| formula | symmetry | case | theory | remark | result | expt. |
|---|---|---|---|---|---|---|
| CdI2-type MnI2 | - | - | r²SCAN | not the ground state | highest spin magnetic moment among all atomic sites 4.375 μ_B | ordered moment 4.6 μB (hexagonal, for Mn, neutron diffraction) |
| hexagonal Zn3Mn | P-6m2 | - | revTPSS | not the ground state | total magnetic moment per atom 0.68 μB per atom | - |
| trigonal Zr2HfN3 | P-3m1 | - | GGA-PBE | - | density of states within about 0.4 eV of the Fermi energy 0.332 states/eV per atom | - |
| TiSi2O6 | C222 | on the lattice of SnSi2O6 | GGA-PBE | - | average distance from each atom to its closest neighbor 1.670 Å; ⟨d⟩ from the Ti site to its 4 NNs 1.830 Å | - |